Simulation summary

one-shot HSE06 on r2SCAN+rVV10 orbitals and geometries gives a substrate-free HfO₂ film with a thickness of 6 cation layers, cut parallel to the (001) plane of the polar Pca21 crystal (c as the polar axis, (1×2) cell, adsorbates: 2 OH⁻ (positive face) and 2 H⁺ (negative face), defects per 52 Å² cell: 2 Sc_Hf and 1 V_O, dopant site: outermost cation layer at the positive polar face) (remark: the same calculation in r2SCAN+rVV10 missed its lab check) a segregation energy from the film's middle (negative if favorable) of 0.022 eV per Sc.